We ran r2SCAN meta-GGA on C2Na6O7(0001) surface in R-3 and found that its valence band maximum below the vacuum level is 3.89 eV. When BaN6Zr4(1 0 0) surface in C2/c is calculated with r2SCAN meta-GGA, the valence band maximum below the vacuum level is 1.48 eV. When AuCO3(1 1 1) surface in Cmcm is calculated with r2SCAN meta-GGA, the valence band maximum below the vacuum level is 6.92 eV. When Al2C2Sr(10-10) surface in P63/mmc is calculated with r2SCAN meta-GGA, the valence band maximum below the vacuum level is 2.42 eV. When Na4O6TeZn(1 3 1) surface in C2/m is calculated with r2SCAN meta-GGA, the valence band maximum below the vacuum level is 5.00 eV. We ran r2SCAN meta-GGA on O12TaWY5(0 1 -1) surface in P-1 and found that its valence band maximum below the vacuum level is 4.10 eV. We ran GGA-PBEsol on GeMgO4Sn(1 0 0) surface in Pnma and found that its valence band maximum below the vacuum level is 5.73 eV. We ran r2SCAN+U on the (1 1 2) facet of nickel sulfate (NiSO4) in Cmcm and found that its valence band maximum below the vacuum level is 7.89 eV. We ran r2SCAN+rVV10 on Gd3NTe3(1 0 0) surface in Pnma and found that its valence band maximum below the vacuum level is 4.99 eV. When the (1 0 1) facet of tricadmium silicate (Cd3SiO5) in P4/nmm is calculated with r2SCAN meta-GGA, the valence band maximum below the vacuum level is 6.00 eV. We ran r2SCAN+rVV10 on NO6Ta3(0 1 0) surface in Cc and found that its valence band maximum below the vacuum level is 6.22 eV. When AgC2O6Sc(0001) surface in R-3 is calculated with r2SCAN+rVV10, the valence band maximum below the vacuum level is 5.63 eV. We ran r2SCAN meta-GGA on the (101) surface of SnO(SO4) in P-1 and found that its valence band maximum below the vacuum level is 9.39 eV. When Au3Te4V(1 0 0) surface in P-43m is calculated with r2SCAN+rVV10, the valence band maximum below the vacuum level is 4.39 eV. When O12Sb2W3(0001) surface in R32 is calculated with r2SCAN+U+rVV10, the valence band maximum below the vacuum level is 6.69 eV. We ran r2SCAN meta-GGA on half-Heusler BiCoZr(1 1 0) surface (without spin polarization) and found that its valence band maximum below the vacuum level is 4.06 eV. We ran r2SCAN meta-GGA on normal spinel magnesium aluminate(1 0 0) surface and found that its valence band maximum below the vacuum level is 6.50 eV. We ran r2SCAN meta-GGA on Ag2ClS2Sc(0001) surface in P-3m1 and found that its valence band maximum below the vacuum level is 6.18 eV. When the (010) surface of CoAlO3 in Pna21 (no spin) is calculated with r2SCAN meta-GGA, the valence band maximum below the vacuum level is 6.30 eV. We ran r2SCAN+U+rVV10 on the (0001) surface of MnCrTiO7 in P-3 and found that its valence band maximum below the vacuum level is 9.00 eV. When As2CaO6(10-11) surface in P-31m is calculated with r2SCAN meta-GGA, the valence band maximum below the vacuum level is 7.39 eV. We ran r2SCAN meta-GGA on the (001) surface of I-Cu2WS4 in I-42m and found that its valence band maximum below the vacuum level is 5.87 eV. When Ba3GeLa2S4(0 1 0) surface in Cm is calculated with r2SCAN meta-GGA, the valence band maximum below the vacuum level is 2.86 eV. We ran GGA-PBEsol on the (211) surface of pyrochlore Y2Ge2O7 in Fd-3m and found that its valence band maximum below the vacuum level is 5.34 eV. When the (001) surface of RbCaAs in P4/nmm is calculated with r2SCAN+rVV10, the valence band maximum below the vacuum level is 2.40 eV. When the (111) surface of Nd3CuO6 in C2/m is calculated with r2SCAN meta-GGA (remark: 4f levels left out), the valence band maximum below the vacuum level is 5.45 eV. We ran r2SCAN meta-GGA on BeBr6Pt(1 0 0) surface in C2221 and found that its valence band maximum below the vacuum level is 6.89 eV. We ran r2SCAN+U on the (1 0 1) facet of lithiophilite (lithium manganese phosphate) and found that its valence band maximum below the vacuum level is 4.88 eV. When Ge12KNa3P12(1 0 0) surface in P4/m is calculated with r2SCAN+rVV10, the valence band maximum below the vacuum level is 3.39 eV. We ran r2SCAN meta-GGA on the (010) surface of NaLaTa2O7 in Cmc21 and found that its valence band maximum below the vacuum level is 6.56 eV. We ran r2SCAN meta-GGA on ErRbS2(10-14) surface in R-3m (remark: 4f levels left out) and found that its valence band maximum below the vacuum level is 4.72 eV. We ran r2SCAN+rVV10 on HfMg2Se8Sn2(0 0 1) surface in C2/m and found that its valence band maximum below the vacuum level is 5.39 eV.